First-principles data

## monoclinic ZrO2, H_i-H_i, charge +1, spin 1/2, about C1 symmetry, nucleus: Zr with 7 O at 2.05 to 2.29 Å, 3.32 Å from the atom with the most spin
HSE06 results
remark: hardly checked against measurements for such a metal; this charge is never the stable one; the orbital term is left out, and may be large; the isotropic part lacks core polarization
axial ⁹¹Zr hyperfine coupling b (A∥ = a + 2b): -1.38 MHz

## α-Al2O3 (space group R-3c), Zr on Al's site, charge 0, spin 1/2, about C1 symmetry, nucleus: Zr with 6 O at 1.99 to 2.19 Å, part of the defect and with the most spin
PBEsol on HSE06 geometries results
remark: hardly checked against measurements for such a metal; the orbital term is left out, and may be large; the isotropic part lacks core polarization
axial ⁹¹Zr hyperfine coupling b (A∥ = a + 2b): 27.9 MHz

## ordered Hf0.5Zr0.5O2 (space group Pc), Ti_Hf, polar orthorhombic phase, Hf and Zr in alternate (001) planes, charge -1, spin 1/2, about C1 symmetry, nucleus: Zr with 7 O at 2.05 to 2.25 Å, 3.42 Å from the atom with the most spin
DD-PBE0 on HSE06 geometries results
remark: hardly checked against measurements for such a metal; the isotropic part lacks core polarization
axial ⁹¹Zr hyperfine coupling b (A∥ = a + 2b): 0.21 MHz

## ZrSiO4 (space group I41/amd), vacancy of O, charge -1, spin 1/2, about Cs symmetry, nucleus: Zr with 7 O at 2.21 to 2.37 Å, with the most spin
DD-PBE0 on HSE06 geometries results
remark: hardly checked against measurements for such a metal; the orbital term is left out, and may be large; the isotropic part lacks core polarization
axial ⁹¹Zr hyperfine coupling b (A∥ = a + 2b): 23.7 MHz